Q: What does PET-OMat-S (machine-learned potential) give for Ba₂NiO₃F in P4/nmm (remark: without LO-TO splitting)?
A: The highest phonon wavenumber at q = 0 (without LO–TO splitting) is 429 cm^-1.

Q: What does DFT-r2SCAN give for Cs2TeO4 in I4/mmm (remark: without LO-TO splitting)?
A: The highest phonon wavenumber at q = 0 (without LO–TO splitting) is 752 cm^-1.

Q: What does PET-OMat-S (machine-learned potential) give for MnPt₄Zn in P4/mmm (remark: not the ground state; without LO-TO splitting)?
A: The highest phonon wavenumber at q = 0 (without LO–TO splitting) is 240 cm^-1.

Task: estimate the MACE-MPA-0 (machine-learned potential) result for V2N in I41/amd (remark: without LO-TO splitting).
Answer: highest phonon wavenumber at q = 0 (without LO–TO splitting) 529 cm^-1

Task: estimate the DFT-HSE06 result for La₃Pd₂Ge₂ in Immm (remark: without LO-TO splitting).
Answer: highest phonon wavenumber at q = 0 (without LO–TO splitting) 197 cm^-1

Q: What does SevenNet-l3i5 (machine-learned potential) give for PbBe₂ZnSe₄ in Pm (remark: without LO-TO splitting)?
A: The highest phonon wavenumber at q = 0 (without LO–TO splitting) is 431 cm^-1.

Q: What does PET-MAD-S 1.6 (machine-learned potential) give for Ru₄AuGa₅ in P4/mmm (remark: without LO-TO splitting)?
A: The highest phonon wavenumber at q = 0 (without LO–TO splitting) is 235 cm^-1.

Q: What does DFT-r2SCAN give for CsCN in Pmmn (remark: without LO-TO splitting)?
A: The highest phonon wavenumber at q = 0 (without LO–TO splitting) is 2133 cm^-1.

Q: What does DFT-PBEsol give for Mn3Ga in Pmm2 (remark: doubtful; without LO-TO splitting)?
A: The highest phonon wavenumber at q = 0 (without LO–TO splitting) is 318 cm^-1.

Q: What does MACE-MPA-0 (machine-learned potential) give for BaLaAgS₃ in Cmcm (remark: without LO-TO splitting)?
A: The highest phonon wavenumber at q = 0 (without LO–TO splitting) is 253 cm^-1.

Q: What does PET-OMat-S (machine-learned potential) give for CsTl₂TaSe₄ in I-42m (remark: without LO-TO splitting)?
A: The highest phonon wavenumber at q = 0 (without LO–TO splitting) is 265 cm^-1.

Task: estimate the DFT-PBEsol result for K₂InBiI₆ in R3 (remark: without LO-TO splitting).
Answer: highest phonon wavenumber at q = 0 (without LO–TO splitting) 107 cm^-1

Q: What does CHGNet 0.3.0 (machine-learned potential) give for Cu₂NiSn in P4/mmm (remark: without LO-TO splitting)?
A: The highest phonon wavenumber at q = 0 (without LO–TO splitting) is 176 cm^-1.

Q: What does DFT-PBEsol give for K2H2Te in C2/c (remark: without LO-TO splitting)?
A: The highest phonon wavenumber at q = 0 (without LO–TO splitting) is 4025 cm^-1.

Task: estimate the PET-OMat-S (machine-learned potential) result for Y₂BiSe in Fd-3m (remark: without LO-TO splitting).
Answer: highest phonon wavenumber at q = 0 (without LO–TO splitting) 172 cm^-1

Q: What does DFT-PBEsol give for ordered Cs₀.₂₅Rb₀.₇₅GdS₂ in R-3m (remark: without LO-TO splitting)?
A: The highest phonon wavenumber at q = 0 (without LO–TO splitting) is 270 cm^-1.

Q: What does PET-OMAD-S (machine-learned potential) give for YScTl₂Se₄ in P2/m (remark: without LO-TO splitting)?
A: The highest phonon wavenumber at q = 0 (without LO–TO splitting) is 232 cm^-1.

Task: estimate the DFT (LDA) result for Co2NiCu in P4mm (remark: without LO-TO splitting).
Answer: highest phonon wavenumber at q = 0 (without LO–TO splitting) 295 cm^-1

Q: What does MACE-MPA-0 (machine-learned potential) give for Hf₃PdSi₃ in C2/m (remark: without LO-TO splitting)?
A: The highest phonon wavenumber at q = 0 (without LO–TO splitting) is 435 cm^-1.

Task: estimate the PET-OMat-S (machine-learned potential) result for Zn₂HgSe₂Te in Cm (remark: without LO-TO splitting).
Answer: highest phonon wavenumber at q = 0 (without LO–TO splitting) 201 cm^-1

Q: What does SevenNet-0 (machine-learned potential) give for Fe₃PdPtNi₇ in Pmmm (remark: without LO-TO splitting)?
A: The highest phonon wavenumber at q = 0 (without LO–TO splitting) is 270 cm^-1.

Task: estimate the PET-OMat-S (machine-learned potential) result for a sheet of Cd2SSe (remark: without LO-TO splitting).
Answer: highest phonon wavenumber at q = 0 (without LO–TO splitting) 222 cm^-1

Task: estimate the DFT-HSE06 result for Sc₂Pd₆B in Fm-3m (remark: without LO-TO splitting).
Answer: highest phonon wavenumber at q = 0 (without LO–TO splitting) 550 cm^-1

Task: estimate the PET-OMat-S (machine-learned potential) result for TaFeGa5 in P4/mmm (remark: without LO-TO splitting).
Answer: highest phonon wavenumber at q = 0 (without LO–TO splitting) 292 cm^-1